crystal; symmetry; case; theory; remark; result
antiferrodistortive strontium titanate; -; V(Sr) defect, charge -1, spin 1/2, about C1 symmetry, nucleus: O with 2 Ti at 1.86 to 1.98 Å and 3 Sr at 2.68 to 2.83 Å, 2.79 Å from the atom with the most spin, mean of 2 alike; r²SCAN on HSE06 geometries; "this charge is never the stable one; some of the distortion may be the host's own; in a test radical the isotropic part was over 25% off the all-electron value"; "isotropic ¹⁷O hyperfine coupling a -4.87 MHz; axial ¹⁷O hyperfine coupling b (A∥ = a + 2b) -5.51 MHz"
dangling bond of Ge3≡Ge• type near the Ge(001)/SiO2 interface; -; 0.7 Å into the Ge from interface 1, total charge 0, reaction: Ge• + H2O → Ge-OH + H; hybrid DFT (HSE06); "one path at one site in one model; a route with other bond changes is lower; the released atom ends up bonded, not free; an end point may not be fully relaxed; more than one step, with one saddle converged; not checked against measurements"; energy of the transition state relative to the neutral dangling bond alone and H2O in the gas 2.07 eV
wurtzite-structure AlN containing 25 at.% magnesium and 12.5 at.% tantalum relative to total cations; -; (0001) layer biaxially strained by +1%, one Al30Mg12Ta6N48 quasirandom cell, no configurational averaging; r²SCAN+rVV10; this method missed its lab check; electromechanical coupling kt² 21.4 %
Mo(110) slab with a p(2×1) array of O adatoms in threefold-coordinated hollows (½ monolayer); -; "C atom (in CHO2; bonded to H and 2 O) of reacted HCOOH (split into CHO2 (on Mo) and H (on O)), surface coverage 0.89 nm⁻²"; r²SCAN ΔSCF on r²SCAN+rVV10 geometries; "not checked against measurements; other products may be lower"; "core-level C 1s binding-energy shift (relative to C bonded to H and 2 O in gaseous HCOOH, after adding the adsorbate-free surface's work function) -3.58 eV; initial-state part of the C 1s shift (relative to C bonded to H and 2 O in gaseous HCOOH, after adding the adsorbate-free surface's work function) 1.33 eV; final-state (screening) part of the C 1s shift (relative to C bonded to H and 2 O in gaseous HCOOH, after adding the adsorbate-free surface's work function) -4.91 eV"
gas-phase negative ion formation via e⁻ + InH(OH)2 → In(OH)2 + H⁻; -; -; B2GP-PLYP-D3(BJ)//ωB97X-D3(BJ); not checked against measurements; thermochemical threshold energy at 0 K 2.29 eV
InP; F-43m; Sn on In's site at the coherent twin boundary on (111), a rotation twin, charge +1; HSE06 on r²SCAN geometries (VASP); "not checked against measurements; uncertain by about 0.005 eV from the potential step across the fault"; "segregation energy (on the site nearest the fault plane, negative if bound, from the side of the polar fault on which the guest's energy is lower) 0.017 eV; segregation energy (on the lowest site near the fault, negative if bound, from the side of the polar fault on which the guest's energy is lower) -0.002 eV"
alpha-quartz silica; -; (B(Si)–P(Si)) defect complex, most stable geometry for each charge state; DFT (r2SCAN); not checked against measurements; "relaxation volume (charge 0) -14.0 Å³; slope of the formation energy with tensile biaxial strain in the (001) plane (charge 0) 62 meV/%; slope of the formation energy with tensile strain under uniaxial stress along [100] (charge 0, minimum over orientations) 21 meV/%; slope of the formation energy with tensile strain under uniaxial stress along [100] (charge 0, maximum over orientations) 32 meV/%"
clean (110) surface of tungsten; -; "WOCl4 adsorbed on a full inhibitor layer of butanethiol (bound by BuSH → C4H9* + S* + ½ H2; 2.7 per nm²), at a gas pressure of 10 Pa, in a 1.48 nm² simulation cell"; transition-state theory on rev-vdW-DF2//r²SCAN+rVV10; "not checked against measurements; each molecule is taken to wait as the bound ion; the adsorbed precursor is ionized, so this holds only at about one per cell; with estimated vibrations"; log10 of the equilibrium fractional coverage by the intact molecule, ignoring reactions (400 °C) -3.5
AlMe3 adsorbed on amorphous InGaZnO4 with 6.9 OH per nm²; -; coverage 0.86 per nm², intact; rev-vdW-DF2//r²SCAN+rVV10; "not checked against measurements; one small patch, and a learned potential made the glass; the surface is metastable, as it has a lower form; at best metastable, as a reacted form is lower in r2SCAN+rVV10"; adsorption energy (against half a free Al2Me6 molecule) -1.14 eV
gas-phase reaction Sc(nPr)3 → Sc(nPr)2 + nPr; -; -; a collision-limit estimate on ωB97M(2)//PBE0-D3(BJ); not checked against measurements; "log10 of an upper bound on the high-pressure rate constant in s⁻¹ (200 °C) -11.7; log10 of an upper bound on the high-pressure rate constant in s⁻¹ (300 °C) -6.1; log10 of an upper bound on the high-pressure rate constant in s⁻¹ (400 °C) -2.2"
amorphous InGaZnO_x (In/Ga/Zn molar ratio 3/2/1); -; "O atom (bonded to 2 In, 1 Ga and 1 Zn; to 1 In, 1 Ga and 1 Zn without the defect; 3.07 Å from the defect) at interstitial H (charge -1; as a hydroxyl; nearest metals Zn at 2.6 Å, Ga at 2.6 Å, In at 2.8 Å, Ga at 2.9 Å and Zn at 3.3 Å)"; DFT (r2SCAN); "such values missed their lab check; a learned potential made the glass; metals trap two of the electrons, and in HSE06 such forms are almost never as stable as charge +1; includes a lasting rearrangement of the glass"; "quadrupole coupling C_Q of ¹⁷O 3.15 MHz; field-gradient asymmetry η 0.47"
the reaction AlH2(N(CH3)2)* → AlH(N(CH3)2)* + H* on Al/Ir-terminated IrAl(110); -; -; optB88-vdW//rev-vdW-DF2; "the same calculation in rev-vdW-DF2 missed its lab check; a bond is so stretched that an adsorbate may be little more than its pieces"; activation barrier from the adsorbed reactant 0.15 eV